Simulation summary

## β-Si3N4(0001) with a mixed termination of 6.0 NH2 nm⁻² and 6.0 NH nm⁻², etch step (*N)2(*NH)SiH + HF(g) + H2O(g) → (*N)2SiHF···*NH2 + H2O(g) (HF adding across the Si-N back bond (to *NH), with H2O as the proton's relay), periodic slab with a lateral area of 1.50 nm²
transition-state theory on r²SCAN+rVV10 results
remark: this method missed its lab check on barriers; the products lie above the transition state
log10 of the rate constant of crossing the barrier in s⁻¹ (from the adsorbed state, 25 °C): 0.2
log10 of the rate constant of crossing the barrier in s⁻¹ (from the adsorbed state, 250 °C): 5.2
log10 of the rate constant of crossing the barrier in s⁻¹ (from the adsorbed state, 600 °C): 7.9

## α-quartz SiO2(0001) with 9.7 geminal silanols per nm², etch step (*O)2SiF(OH) + HF(g) + HF(g) → (*O)SiF2(OH) + *OH + HF(g) (HF breaking the Si-O back bond, with a second HF as the proton's relay), 1.44 nm² cell
transition-state theory on ωB97M-V//r²SCAN+rVV10 results
remark: r2SCAN+rVV10 missed its lab check on barriers; a higher saddle may lie on the way; the saddle may be that of another motion
log10 of the rate constant of crossing the barrier in s⁻¹ (from the adsorbed state, 25 °C): -14.9
log10 of the rate constant of crossing the barrier in s⁻¹ (from the adsorbed state, 250 °C): -3.3
log10 of the rate constant of crossing the barrier in s⁻¹ (from the adsorbed state, 600 °C): 2.8

## Si(111) with one H on each top Si atom, etch step (*Si)SiF3 + HF(g) + H2O(g) → *SiH + H2O(g) + SiF4(g) (HF breaking the last Si-Si back bond, with H2O as the proton's relay; once the site has reacted with 2 HF), lateral cell area of 1.15 nm²
transition-state theory on rev-vdW-DF2//r²SCAN+rVV10 results
remark: r2SCAN+rVV10 missed its lab check on barriers; a lower path may exist
log10 of the rate constant of crossing the barrier in s⁻¹ (from the adsorbed state, 25 °C): -4.5
log10 of the rate constant of crossing the barrier in s⁻¹ (from the adsorbed state, 250 °C): 2.8
log10 of the rate constant of crossing the barrier in s⁻¹ (from the adsorbed state, 600 °C): 6.6

## 4H-SiC(0001) that is otherwise covered with H, reaction PH2* → PH* + H* (decomposition of an adsorbed fragment; the group's H moves to a surface Si atom that is two bonds from its site) at two neighbouring top atoms (Si-PH2 and bare Si), 0.98 nm² slab cell
transition-state theory on ωB97M-V//r²SCAN+rVV10 results
remark: r2SCAN+rVV10 missed its lab check on barriers
log10 of the rate constant of crossing the barrier in s⁻¹ (1100 °C): 11.1
log10 of the rate constant of crossing the barrier in s⁻¹ (1350 °C): 11.4
log10 of the rate constant of crossing the barrier in s⁻¹ (1600 °C): 11.6

## pseudomorphic Si0.75Ge0.25(001)-2×1 on the Si lattice (−1.0% strain), with co-adsorbed H on sites surrounding the reaction site, reaction Si2H6(g) → SiH3* + SiH3* (dissociative adsorption) at the two atoms of one dimer (bare Si and bare Si), 2.36 nm² slab cell
transition-state theory on rev-vdW-DF2//r²SCAN+rVV10 results
remark: r2SCAN+rVV10 missed its lab check on barriers; one random arrangement of the alloy
log10 of the rate constant of crossing the barrier in s⁻¹ (from the adsorbed state, 800 °C): 10.4
log10 of the rate constant of crossing the barrier in s⁻¹ (from the adsorbed state, 1000 °C): 10.8

## otherwise clean Si(001)-2×1, reaction CH3* + H* → CH4(g) (recombinative desorption) at neighbouring atoms of two dimers in one row (Ge-CH3 and Ge-H), 2.36 nm² cell
transition-state theory on rev-vdW-DF2//r²SCAN+rVV10 results
remark: r2SCAN+rVV10 missed its lab check on barriers; the reference surface relaxed to a lower form
log10 of the rate constant of crossing the barrier in s⁻¹ (400 °C): -0.9
log10 of the rate constant of crossing the barrier in s⁻¹ (600 °C): 2.3
log10 of the rate constant of crossing the barrier in s⁻¹ (800 °C): 4.3
log10 of the rate constant of crossing the barrier in s⁻¹ (1000 °C): 5.7

## hydroxylated α-Al2O3(0001) with 15.3 bridging OH/nm², reaction O-H* + SiH2Cl2 → O-SiH2Cl* + HCl (first ligand exchange), 1.37 nm² slab cell
transition-state theory on ωB97M-V//r²SCAN+rVV10 results
remark: r2SCAN+rVV10 missed its lab check on barriers; the products lie above the transition state
log10 of the rate constant of crossing the barrier in s⁻¹ (from the adsorbed state, 300 °C): 9.7
log10 of the rate constant of crossing the barrier in s⁻¹ (from the adsorbed state, 400 °C): 10.0

## NH2/OH/NH-terminated a-Si2N2O (1.7, 3.4 and 3.4 groups/nm², respectively), etch step (*N)(*O)2Si(NH2) + HF(g) + H2O(g) → (*N)(*O)2SiF + H2O(g) + NH3(g) (HF replacing NH2, with H2O as the proton's relay), Si site with initial bond lengths Si-O 1.63, 1.64 Å and Si-N 1.71, 1.72 Å, breaking the 1.71 Å bond, 1.18 nm² cell
transition-state theory on rev-vdW-DF2//r²SCAN+rVV10 results
remark: r2SCAN+rVV10 missed its lab check on barriers; its edge-sharing tetrahedra may be unusually reactive; one patch of a glass that a learned potential made; one site of one small amorphous model; the products lie above the transition state; the surface is metastable, as it has a lower form
log10 of the rate constant of crossing the barrier in s⁻¹ (from the adsorbed state, 25 °C): 5.3
log10 of the rate constant of crossing the barrier in s⁻¹ (from the adsorbed state, 250 °C): 8.2
log10 of the rate constant of crossing the barrier in s⁻¹ (from the adsorbed state, 600 °C): 9.6

## otherwise H-covered Si(001)-2×1, with one Sn atom in the nearest like top site that isn't bonded to the site, reaction Si2H6(g) → SiH3* + SiH3* (dissociative adsorption) at the two atoms of one dimer (bare Si and bare Si), 2.36 nm² cell
transition-state theory on r²SCAN+rVV10 results
remark: this method missed its lab check on barriers
log10 of the rate constant of crossing the barrier in s⁻¹ (from the adsorbed state, 800 °C): 10.6
log10 of the rate constant of crossing the barrier in s⁻¹ (from the adsorbed state, 1000 °C): 10.9

## clean Si(001)-2×1 at an in-plane strain of −1.5%, reaction As (second layer) + Si (top layer) → As (top layer) + Si (second layer) (direct exchange between the top two layers; the two bonded atoms swap places directly, with no adatom or vacancy to help), 2.29 nm² slab cell
transition-state theory on r²SCAN+rVV10 results
remark: not checked against measurements
log10 of the rate constant of crossing the barrier in s⁻¹ (400 °C): 5.3
log10 of the rate constant of crossing the barrier in s⁻¹ (600 °C): 7.2
log10 of the rate constant of crossing the barrier in s⁻¹ (800 °C): 8.3
log10 of the rate constant of crossing the barrier in s⁻¹ (1000 °C): 9.1

## otherwise adsorbate-free Ge(001)-(2×1), reaction SiCl2* → SiCl* + Cl* (decomposition of an adsorbed fragment; the group's Cl moves to a surface Ge atom that is bonded to its site) bridging neighbouring atoms of two dimers in one row (Ge and Ge), 2.56 nm² slab cell
transition-state theory on RPBE//r²SCAN+rVV10 results
remark: r2SCAN+rVV10 missed its lab check on barriers
log10 of the rate constant of crossing the barrier in s⁻¹ (300 °C): 7.4
log10 of the rate constant of crossing the barrier in s⁻¹ (400 °C): 8.2
log10 of the rate constant of crossing the barrier in s⁻¹ (500 °C): 8.8